Calculated properties

Task: estimate the B3LYP-D4/C-PCM with 12 explicit outer waters result for the [Co(C2H8N2)2(H2O)2]³⁺ complex in water (octahedral, singlet, ligand bound by 4 amine N; ligand, in any protonation state: ethylenediamine).
Answer: mean Co–N_amine distance 1.958 Å, mean cobalt–oxygen distance for inner-sphere water ligands 1.948 Å, count of donated hydrogen bonds to outer-sphere water 7 and number of hydrogen bonds donated to the solute by outer-shell water molecules 0.00